Computed values

| compound | space group | system | functional | remark | result |
|---|---|---|---|---|---|
| Al3Ni2 | P-3m1, No. 164 | substitutional scandium on the aluminum site, lowest-energy inequivalent site | PBEsol on r²SCAN geometries | not checked against measurements | solution energy of Sc relative to bulk Sc and bulk Al 0.69 eV |
| RhAl | Pm-3m | Bi on Rh's site, rich limits set by the pure elements or spontaneous vacancies, ignoring other compounds | optB86b-vdW on r²SCAN geometries | not checked against measurements; may not be converged with the cell's size | Bi impurity formation energy in the Rh-rich limit, referenced to bulk Bi 6.15 eV; Bi impurity formation energy in the Al-rich limit, referenced to bulk Bi 4.42 eV |
| MoP (molybdenum monophosphide) | P-6m2, No. 187 | substitutional platinum on the phosphorus site, rich limits from the elemental reference phases or the onset of spontaneous vacancy formation, neglecting secondary compound phases | r2SCAN | not checked against measurements | Pt impurity formation energy in the Mo-rich limit, referenced to bulk Pt 1.70 eV; Pt impurity formation energy in the P-rich limit, referenced to bulk Pt 3.11 eV |
| cobalt interstitial in amorphous Na2Si2O5 | - | charge state 0, averaged over the lowest-energy site in each cell | r2SCAN | not checked against measurements; a learned potential made the glass | heat of solution relative to bulk Co 2.75 eV; dissolution energy with respect to a free Co atom -1.88 eV |
| MoN | Pnma | interstitial S, most stable site, S taken from H2S with release of H2 | PBEsol on rescaled r²SCAN geometries | not checked against measurements; the defect's cell may have distorted, which slightly raises its energy; the small cell strains the interstitial, raising its energy | heat of solution without zero-point correction 4.35 eV; ZPE-corrected solution energy (ZPE from r2SCAN) 4.30 eV |
| TaN | P-62m | interstitial B, most stable site, B taken from α-rhombohedral B | r²SCAN+rVV10 on rescaled r²SCAN geometries | not checked against measurements | heat of solution without zero-point correction 3.41 eV |
| germanium interstitial in amorphous Si4O5N2 | - | total charge +1, EF halfway between the band edges, sample mean over cells with the metal at each cell's lowest-energy site | DD-PBE0 on r²SCAN geometries | not checked against measurements; a learned potential made the glass; charge or spin leaves the guest in some cells | dissolution energy with respect to a free Ge atom -1.86 eV |
| AuAl2 (purple gold) | Fm-3m, No. 225 | substitutional molybdenum on the aluminum site, rich limits from the elemental reference phases or the onset of spontaneous vacancy formation, neglecting secondary compound phases | optB86b-vdW on r²SCAN geometries | not checked against measurements; a moment differs between the k-meshes; may not be converged with the cell's size | Mo impurity formation energy in the Au-rich limit, referenced to bulk Mo 2.09 eV; Mo impurity formation energy in the Al-rich limit, referenced to bulk Mo 2.75 eV |
| Ni2Si (dinickel silicide) | Pnma, No. 62 | substitutional yttrium on the nickel site, lowest-energy inequivalent site, rich limits bounded by the elemental phases or spontaneous vacancy formation, competing compounds not considered | optB86b-vdW on r²SCAN geometries | not checked against measurements | Y impurity formation energy in the Ni-rich limit, referenced to bulk Y 1.75 eV; Y impurity formation energy in the Si-rich limit, referenced to bulk Y 0.95 eV |
| ZrC (zirconium monocarbide) | Fm-3m, No. 225 | substitutional nickel on the zirconium site, rich limits from the elemental reference phases or the onset of spontaneous vacancy formation, neglecting secondary compound phases | RPBE on r²SCAN geometries | not checked against measurements | Ni impurity formation energy in the Zr-rich limit, referenced to bulk Ni 4.79 eV; Ni impurity formation energy in the C-rich limit, referenced to bulk Ni 3.91 eV |
| an extra Ir atom in amorphous SiO2 of ordinary density, built by bond switching | - | charge -1, Fermi level at mid-gap, mean over cells' lowest sites | PBEsol on r²SCAN geometries | not checked against measurements; the glass is a bond-switching model | heat of solution relative to bulk Ir 5.71 eV; dissolution energy with respect to a free Ir atom -2.66 eV |
| MoSi2 | I4/mmm | interstitial H, most stable site, H next to 2 Si and 2 Mo, H taken from H2 gas | RPBE on rescaled r²SCAN geometries | not checked against measurements | heat of solution without zero-point correction 1.29 eV; ZPE-corrected solution energy (ZPE from r2SCAN) 1.37 eV |
| TiB2 (titanium diboride) | P6/mmm, No. 191 | C bound to the B vacancy, C–B coordination number 3, E_f(V_B) included, reference states: diamond and elemental B | r²SCAN+rVV10 on rescaled r²SCAN geometries | not checked against measurements | heat of solution without zero-point correction 1.49 eV |
| one excess W atom in hydrogenated a-SiCN at 21 at.% H | - | total charge +3, EF halfway between the band edges, sample mean over cells with the metal at each cell's lowest-energy site | r²SCAN+rVV10 on r²SCAN geometries | not checked against measurements; the glass is a bond-switching model; the guest binds to a flaw of the glass in some cells; the glass settled further in some cells | heat of solution relative to bulk W 4.54 eV; dissolution energy with respect to a free W atom -3.81 eV |
| Ta2N (tantalum heminitride) | P-31m, No. 162 | P bound to the Ta vacancy, P in a Ta vacancy surrounded by 5 Ta and 1 N, N host atoms displaced from ideal sites, vacancy creation included, P supplied from P2 gas, removed Ta to pure Ta | PBEsol on rescaled r²SCAN geometries | not checked against measurements | heat of solution without zero-point correction 1.43 eV; ZPE-corrected solution energy (ZPE from r2SCAN) 1.48 eV |
| Zr (zirconium) | P63/mmc, No. 194 | interstitial chromium | optB86b-vdW on r²SCAN geometries | not checked against measurements | dissolution energy of Cr, referenced to bulk Cr 2.04 eV |
| Ti3SiC2 | P63/mmc | Os on Ti's site, the lowest of the inequivalent sites | r2SCAN | not checked against measurements | solution energy of Os relative to bulk Os and bulk Ti 2.24 eV |
| AlTi2N | P63/mmc, No. 194 | substitutional manganese on the titanium site | RPBE on r²SCAN geometries | not checked against measurements | solution energy of Mn relative to bulk Mn and bulk Ti 1.81 eV |
| a-Na2Si2O5 | - | one H2 molecule, lowest-energy interstitial site of one cell, centre 2.32 Å from the nearest pristine host atom, shortest contact with the host H···O 2.33 Å | PBE0-D3(BJ) on r²SCAN+rVV10 geometries | not checked against measurements; a learned potential made the glass | incorporation energy E_inc (free-gas reference, negative means bound) -0.18 eV |
| Ta4N5 | I4/m, No. 87 | substitutional rhodium on the tantalum site, rich limits from the elemental reference phases or the onset of spontaneous vacancy formation, neglecting secondary compound phases | r2SCAN | not checked against measurements | Rh impurity formation energy in the Ta-rich limit, referenced to bulk Rh 4.31 eV; Rh impurity formation energy in the N-rich limit, referenced to bulk Rh 2.35 eV |
| an extra Ag atom in amorphous ZrSiO4 | - | charge +1, Fermi level at mid-gap, mean over cells' lowest sites | HSE06 on r²SCAN geometries | not checked against measurements; a learned potential made the glass | dissolution energy with respect to a free Ag atom -2.09 eV |
| TiRu | Pm-3m, No. 221 | substitutional chromium on the ruthenium site | PBEsol on r²SCAN geometries | not checked against measurements | solution energy of Cr relative to bulk Cr and bulk Ru 1.10 eV |
| a-Sc2O3 | - | one He atom, lowest-energy interstitial site of one cell, centre 2.48 Å from the nearest pristine host atom, shortest contact with the host He···Sc 2.49 Å | PBE0-D3(BJ) on r²SCAN+rVV10 geometries | not checked against measurements; a learned potential made the glass | incorporation energy E_inc (free-gas reference, negative means bound) 0.23 eV |
| Nb4N3 | I4/mmm, No. 139 | H bound to the Nb vacancy, most stable inequivalent Nb site, H coordinated by 5 Nb, vacancy formation included, μ_H from H2 gas, μ_Nb from elemental Nb | RPBE on rescaled r²SCAN geometries | not checked against measurements | heat of solution without zero-point correction 0.84 eV; ZPE-corrected solution energy (ZPE from r2SCAN) 0.85 eV |
| AlTiN2 | I41/amd, No. 141 | substitutional niobium on the aluminum site, alloy with an ordered atomic arrangement | RPBE on r²SCAN geometries | not checked against measurements | solution energy of Nb relative to bulk Nb and bulk Al -0.31 eV |
| TiSi2 (titanium disilicide) | Cmcm, No. 63 | substitutional scandium on the silicon site, lowest-energy inequivalent site, rich limits bounded by the elemental phases or spontaneous vacancy formation, competing compounds not considered | RPBE on r²SCAN geometries | not checked against measurements | Sc impurity formation energy in the Ti-rich limit, referenced to bulk Sc -0.03 eV; Sc impurity formation energy in the Si-rich limit, referenced to bulk Sc 0.66 eV |
| TiAl3 | I4/mmm | Br trapped at a vacancy of Ti, Br next to 3 Ti and 9 Al, one Al atom moved from its own site to a site of Ti, including the vacancy's formation, Br taken from Br2 gas, removed Ti referred to the pure element | r²SCAN+rVV10 on rescaled r²SCAN geometries | not checked against measurements | heat of solution without zero-point correction 3.64 eV; ZPE-corrected solution energy (ZPE from r2SCAN) 3.66 eV |
| TiC | Fm-3m | interstitial Sb | r2SCAN | not checked against measurements; it pushes an atom of C off its site | dissolution energy of Sb, referenced to bulk Sb 9.60 eV |
| VN (vanadium mononitride) | P-6m2, No. 187 | substitutional beryllium on the vanadium site, rich limits from the elemental reference phases or the onset of spontaneous vacancy formation, neglecting secondary compound phases | r2SCAN | not checked against measurements; a structure wasn't relaxed in its final electronic state | Be impurity formation energy in the V-rich limit, referenced to bulk Be 3.57 eV; Be impurity formation energy in the N-rich limit, referenced to bulk Be 0.86 eV |
| RhSi (rhodium monosilicide) | Pnma, No. 62 | substitutional beryllium on the rhodium site | RPBE on r²SCAN geometries | not checked against measurements | solution energy of Be relative to bulk Be and bulk Rh 2.10 eV |
| W | Pm-3n | Sb on W's site, the lowest of the inequivalent sites | RPBE on r²SCAN geometries | not checked against measurements | dissolution energy of Sb, referenced to bulk Sb 1.99 eV |
| an extra Ir atom in hydrogenated amorphous silicon carbide (SiC:H) with 42% H | - | charge 0, mean over cells' lowest sites | r²SCAN+rVV10 on r²SCAN geometries | not checked against measurements; the glass is a bond-switching model; charge or spin leaves the guest in some cells | heat of solution relative to bulk Ir 0.78 eV; dissolution energy with respect to a free Ir atom -6.80 eV |